Q: What does r2SCAN-D4//ωB97X-D3(BJ) give for the gas-phase dissociative electron attachment e⁻ + CrO2H(OiPr) → Cr(O)H(OiPr) + O⁻ (remark: not checked against measurements; the double hybrid and the other functionals disagree)?
A: The thermochemical threshold energy at 0 K is 3.90 eV.

Task: estimate the B2GP-PLYP-D3(BJ)//ωB97X-D3(BJ) result for the ionizing collision of an electron with a free OsOCl4 molecule producing OsOCl3 + Cl⁺ + 2e (remark: not checked against measurements).
Answer: thermochemical threshold energy at 0 K 15.41 eV

Task: estimate the PBE0-D3(BJ)//ωB97X-D3(BJ) result for the gas-phase ion-pair formation e⁻ + RuMeF2 → RuF2⁻ + CH3⁺ + e⁻ (remark: not checked against measurements).
Answer: thermochemical threshold energy at 0 K 10.18 eV

Q: What does PBE0-D3(BJ)//ωB97X-D3(BJ) give for the gas-phase dissociative electron attachment e⁻ + In(OiPr) → In + OiPr⁻ (remark: not checked against measurements)?
A: The thermochemical threshold energy at 0 K is 1.70 eV.

Task: estimate the r2SCAN-D4//ωB97X-D3(BJ) result for the gas-phase dissociative ionization e⁻ + Mo(NtBu)2Cl → Mo(NtBu)2 + Cl⁺ + 2 e⁻ (remark: not checked against measurements; a ground state's spin is unsure).
Answer: thermochemical threshold energy at 0 K 17.85 eV

Q: What does r2SCAN-D4//ωB97X-D3(BJ) give for the gas-phase ion-pair formation e⁻ + MoO(NMe2) → MoO⁺ + NMe2⁻ + e⁻ (remark: not checked against measurements; a ground state's spin is unsure)?
A: The thermochemical threshold energy at 0 K is 10.78 eV.

Task: estimate the PBE0-D3(BJ)//ωB97X-D3(BJ) result for the gas-phase dissociative electron attachment e⁻ + Ge(OH)(acac) → Ge(OH) + acac⁻ (acac: acetylacetonato) (remark: not checked against measurements).
Answer: thermochemical threshold energy at 0 K 1.31 eV

Q: What does r2SCAN-D4//ωB97X-D3(BJ) give for the gas-phase dissociative ionization e⁻ + Zr(OEt)3 → Zr(OEt)2 + OEt⁺ (rearranged) + 2 e⁻ (remark: not checked against measurements; a ground state's spin is unsure)?
A: The thermochemical threshold energy at 0 K is 11.47 eV.